Calculated properties

Task: estimate the r2SCAN + one-dimensional multiphonon theory with HSE06 coupling result for a nearest-neighbor Hf(In)–O(i) pair in IGZO (P2/m, monoclinic) (cations ordered, In site, first shell of 6 O with mean distance 2.19 Å, m_tot = 1 μB at q = 0 and 0 μB at q = -1) (remark: one charge is never the lowest (negative U); from an extrapolated curve; other routes probably dominate; such values missed their lab check badly, and real capture can be far faster).
Answer: direct MPE hole capture cross section at 300 K (initial charge -1) 7.1e-15 cm²

Q: What does HISS give for interstitial O near the interface of orthorhombic Hf0.5Zr0.5O2(100) on amorphous Al2O3 (4.1 Å into the amorphous Al2O3 from interface 1, bonded to 3 Al at charge 0, bonded to 3 Al at charge -2, Fermi level at the VBM of orthorhombic Hf0.5Zr0.5O2, against O2 molecules) (remark: one site in one model; the defect moves or rebonds away from this site; not checked against measurements)?
A: The formation energy of the 0 charge state is 0.93 eV.

Task: estimate the r2SCAN+rVV10 result for the Au(001)/P4mm-PbTiO3(001)/Au(001) junction in short circuit (17 cation layers, PbO-terminated, fcc Au electrodes clamped to the film's in-plane lattice, abrupt interfaces, single-domain state) (remark: not checked against measurements; the electrode is strained by up to 5.7%).
Answer: out-of-plane electric field E_z inside the film (negative if antiparallel to P) -3.4 MV/cm

Task: estimate the r²SCAN result for interstitial Li in amorphous GeSe (q = +1, average of the lowest-energy sites of the cells) (remark: a learned potential made the glass).
Answer: QTAIM charge of Li 0.90 e and total spin moment M_tot 0.0 μ_B

Task: estimate the r2SCAN+rVV10 result for I/Si(111), coverage 2.6 I nm⁻², adsorbed on the clean 2×2 adatom/rest-atom reconstruction (1.53 nm² slab cell) (remark: a rebuilt layer, which a real surface needn't reach).
Answer: broken backbonds per supercell 6

Q: What does r2SCAN+rVV10//rev-vdW-DF2 give for H2 adsorbed on the mixed aluminum/iridium-terminated (110) face of IrAl already covered with 11.7 hydrogen atoms per square nanometer (slab cell with a surface area of 1.02 nm²) (remark: the same calculation in rev-vdW-DF2 missed its lab check on clean surfaces)?
A: The E_ads (negative if bound) is -0.06 eV.

Task: estimate the r2SCAN on r2SCAN+rVV10 geometries result for a surface Hf atom (bonded to 6 O; 0.8 Å below the adsorbate-free surface's top heavy atom) beside intact adsorbed RuCp2 on bare, unpassivated (001) surface of the monoclinic polymorph of HfO2 (adsorbate coverage of 0.95 per nm²) (remark: the surface is metastable, as it has a lower form; a bond of the surface opens).
Answer: ground-state partial charge on Hf from Bader analysis 2.64 e and final-state partial charge on Hf from Bader analysis, including the charge of the core hole 2.77 e

Q: What does PBEsol ΔSCF on r2SCAN+rVV10 geometries give for a C atom (in C4H11GaN2; bonded to 3 H and N; one of 3 alike) of the adsorbed product of the step O-Ga(NMe2)2* + H → O-Ga(NMe2)(NMeCH2)* + H2 (earlier: Ga(NMe2)3 monomer binds at O-H and loses NMe2 as HNMe2) on α-cristobalite SiO2 (101) with silanol number α_OH = 4.9 nm⁻² (single silanols) (adsorbate coverage of 0.61 per nm²) (remark: not checked against measurements; the product may have lower forms)?
A: The core-level C 1s binding-energy shift (relative to C bonded to 3 H and N in gaseous Ga(NMe2)3) is 0.43 eV.

Task: estimate the HISS result for an O vacancy near the interface of HfO2/SiO2 on Si(001) (2.3 Å into the amorphous SiO2 from interface 3, the second interface of SiO2 with HfO2, at a site bonded to 2 Si) (remark: one site in one model; includes a wider rearrangement of the stack; not converged with the cell's size; the same calculation in HSE06 missed its lab check).
Answer: U_eff (q = +1) -2.06 eV

Task: estimate the GGA-PBEsol result for CsCl-type RuAl(110) with 12.7 N/nm² at its interface with another CsCl-type RuAl(110) (layers listed bottom to top, close-packed directions aligned) (remark: the same calculation in r2SCAN missed its lab check; an idealized interface; a lower structure may exist).
Answer: work of separation at the weakest cut 3.23 J m⁻²

Task: estimate the PBEsol on rescaled r2SCAN geometries result for a free-standing (01-12) slab, 1.06 nm thick, of Pt2Al3 intermetallic (P-3m1, trigonal) (15-atomic-layer film with current flowing along [01-1-1] at 300 K) (remark: not checked against measurements).
Answer: Sharvin conductance per unit width with E_F shifted by -0.2 eV 4.80 G₀/nm, Sharvin conductance per unit width with E_F shifted by -0.1 eV 3.68 G₀/nm, Sharvin conductance per unit width with E_F shifted by +0.1 eV 3.85 G₀/nm and Sharvin conductance per unit width with E_F shifted by +0.2 eV 3.81 G₀/nm

Task: estimate the r2SCAN on HSE06 geometries result for a nearest-neighbor Be(Ga)–Be(Ga) pair in beta-gallium oxide (charge -1, spin 1/2, on the Ga site with 4 O at a mean 1.84 Å and the Ga site with 4 O at a mean 1.84 Å, about Cs symmetry, nucleus: Ga with 6 O at 1.92 to 2.12 Å, 2.12 Å from the atom with the most spin) (remark: the sign means little, as η is near 1).
Answer: ⁶⁹Ga nuclear quadrupole coupling eQV_zz/h 15.4 MHz

Task: estimate the HISS result for a regular near-interface Si–Si bond in SiO2/Si0.75Ge0.25(001) (Si0.75Ge0.25 pseudomorphic to Si) (d_int = 1.5 Å in Si0.75Ge0.25 (interface #1), 1NN shell: 1 O, 3 Si) (remark: one site in one model; shallow levels aren't counted).
Answer: q (E_VBM ≤ E_F ≤ E_CBM, Si0.75Ge0.25) 0.00 e

Q: What does transition-state theory with Eckart tunneling on PW6B95-D3(BJ)//ωB97X-D3(BJ) (ωB97X-V for some structures) give for the bimolecular gas-phase exchange MoCl4 + Al(C2H5)3 → Mo(C2H5)Cl3 + Al(C2H5)2Cl (remark: not checked against measurements; in ωB97M-V at 300 °C it's limited by collisions, so only an upper bound; a far lower saddle may exist; overstated, as the saddle lies below the reactants)?
A: The log10(k_∞/cm³ molecule⁻¹ s⁻¹) at 100 °C is -9.6, the log10(k_∞/cm³ molecule⁻¹ s⁻¹) at 200 °C is -9.5, the log10(k_∞/cm³ molecule⁻¹ s⁻¹) at 300 °C is -9.5 and the log10(k_∞/cm³ molecule⁻¹ s⁻¹) at 400 °C is -9.5.

Q: What does r2SCAN+rVV10 give for an unsupported (001) nanosheet comprising 6 cationic layers of orthorhombic Pca21-Hf0.5Zr0.5O2 (polar axis c, Hf and Zr in alternate planes, 1×2 cell, with 2 × (OH⁻ added on the positive face and H⁺ added on the negative face), doped with 1 N for O and 1 F for O per 53 Å² cell, dopants in the outermost cation layer at the polarization's positive face) (remark: not checked against measurements; includes a lasting rearrangement of the host; sensitive to the arrangement of H)?
A: The change in vacuum-level discontinuity on dopant incorporation (surface with positive polarization charge minus surface with negative polarization charge) is -0.52 eV.

Q: What does spin-polarized r2SCAN+rVV10 on geometries relaxed without spin give for (001)-oriented polar orthorhombic ZrO2 (space group Pca2_1) between short-circuited titanium-terminated TiN(111) electrodes (8 cation planes thick, rock-salt TiN strained to fit the film, abrupt single-domain model, polarization counted from cubic fluorite, with 1/2 H added for each outermost cation at its top interface, polarized toward the top interface) (remark: the same calculation in HSE06 missed its lab check)?
A: The electron Schottky barrier height with polarization pointing away from the interface is 0.87 eV, the electron Schottky barrier height with polarization pointing toward the interface is 0.66 eV, the p-type SBH (polarization away from the interface) is 3.54 eV and the Schottky barrier for holes Φ_Bp (P toward the contact) is 3.76 eV.